Computed values

orthorhombic MnWZr (space group Imma, no. 74), (011) face
functional: DFT (r2SCAN)
surface energy: 2.52 J m-2

monoclinic Al₂MgNa₄GeO₈ (space group Pc, no. 7)
functional: DFT (r2SCAN)
B0: 79 GPa

rhombohedral HgZrB₂O₆ (space group R3̄, no. 148), neutral V_O
functional: DFT (r2SCAN)
change in net spin moment caused by a single vacancy: 0.00 μB

cubic CuIr (space group Fd3̄m, no. 227), (111) face, slab: large
functional: DFT (r2SCAN)
r²SCAN adsorption energy of H₂O: -0.71 eV
r²SCAN adsorption energy of NH₃: -1.43 eV
adsorption energy of H₂O relative to that of NH₃ at the r²SCAN level: 0.72 eV

tetragonal BiAu₃Pd₄ (space group I4/mmm, no. 139), (118) face
functional: r2SCAN+rVV10
work function φ: 4.93 eV

rhombohedral ZrCsTe₂ (space group R3̄m, no. 166), (011̄2) face
functional: r2SCAN+rVV10
work function φ: 3.25 eV

trigonal MoO₃ (molybdenum trioxide) (space group P31c, no. 159), (101̄0) face
functional: r2SCAN+U
valence band maximum below the vacuum level: 8.72 eV
experiment: MoO3 (Pnma): ionisation energy 9.5 eV

Mg10V2O13 (space group P-1)
functional: DFT (r2SCAN)
max. atomic moment: 1.46 μB
volume magnetization μ0M: 0.00 T
ferromagnetic stabilization energy relative to the lowest competing magnetic order: -46 meV per magnetic atom

cubic perovskite TaSrO₃ (space group Pm3̄m, no. 221)
functional: DFT (r2SCAN)
ρ: 8.02 g/cm3
E_compound − E_competing phases: 74 meV atom⁻¹
crystal binding energy relative to isolated atoms: 6.78 eV per atom
DOS at the Fermi level: 0.22 per eV per atom

Mg4Se3S (space group I-42m)
functional: DD-r2SCANH with spin-orbit coupling
theoretical bandgap energy: 4.69 eV

orthorhombic SnRu₂Sc₄Sr (space group Cmcm, no. 63)
functional: r2SCAN+rVV10
volume: 22.7 A^3/atom

cubic Ac₃KGeTe₃ (space group I4₁32, no. 214)
functional: r2SCAN+rVV10
formation energy: -1.59 eV per atom

orthorhombic BiRb₂Sb (space group P2₁2₁2₁, no. 19)
functional: r2SCAN+rVV10
ρ: 4.79 g/cm3
E_compound − E_competing phases: 1 meV atom⁻¹
crystal binding energy relative to isolated atoms: 2.26 eV per atom

IrPd2Al2Bi (space group P4/nmm)
functional: DFT (r2SCAN)
net spin moment: 0.00 Bohr magnetons per atom

BaSrAlNbO6 (space group F-43m)
functional: DFT (r2SCAN)
volume: 12.3 A^3/atom

triclinic Al₁₃Zn₂Pt₅Rh₃Ni₈Ti (space group P1, no. 1)
functional: DFT (r2SCAN)
net spin moment: 0.00 Bohr magnetons per atom

Zr3GaN (space group Cmcm)
functional: DFT (r2SCAN)
formation energy: -1.19 eV per atom

LaY3N4 (space group P4/nmm)
functional: DFT (PBEsol)
net spin moment: 0.00 Bohr magnetons per atom

orthorhombic Bi₂GeO₅ (space group Cmc2₁, no. 36), (401) face
functional: DFT (r2SCAN)
remark: may be polar
surface energy: 0.89 J m-2

ScHBr2 (space group P63/mmc), (0001) surface
functional: DFT (r2SCAN)
valence band maximum below the vacuum level: 6.60 eV

Tl2WO6 (space group P321)
functional: DFT (r2SCAN)
volume: 13.3 A^3/atom

monoclinic WTiSiO₇ (space group P2₁, no. 4)
functional: hybrid DFT (HSE06)
theoretical bandgap energy: 4.50 eV

rhombohedral Mo₃S₃Br (space group R3̄, no. 148), (21̄1̄3) face
functional: DFT (r2SCAN)
work function φ: 5.03 eV

triclinic Al₁₅Ag₁₆TlSe₂₄S₈ (space group P1, no. 1)
functional: r2SCANh
theoretical SOC-corrected band gap: 2.13 eV
ρ: 4.87 g/cm3
E_compound − E_competing phases: 8 meV atom⁻¹

monoclinic OsRu₃GeSi₃ (space group P2₁, no. 4), (010) face
functional: DFT (r2SCAN)
remark: may be polar
surface energy: 2.15 J m-2

hexagonal MoWSe₂S₂ (space group P6̄m2, no. 187), Hᵢ
functional: the study of a defect (r2SCAN+rVV10, against HSE06's band edges)
defect formation energy (DFE) with EF at the center of the band gap, under defect-favoring growth conditions: 1.15 eV

anti-Th3P4-type Gd₄Sb₃
functional: r2SCAN+rVV10
net spin moment: 4.43 Bohr magnetons per atom

monoclinic MoTeF₁₂ (space group P2₁/m, no. 11)
functional: r2SCAN+rVV10
volume: 13.6 A^3/atom

Ti3C2Sb (space group P63/mmc)
functional: DFT (r2SCAN)
B0: 170 GPa

FeNiP6 (space group Pn-3)
functional: DFT (r2SCAN)
B0: 151 GPa

orthorhombic Ge₂Si₅H₂ (space group Cmcm, no. 63)
functional: r2SCAN+D4
energy barrier for interlayer sliding: 2.24 meV/Å^2
sliding energy barrier (higher value if there are two interlayer gaps): 2.24 meV/Å^2

trigonal Al₂MgSbAsSe₄ (space group P3m1, no. 156)
functional: DFT (r2SCAN)
B0: 23 GPa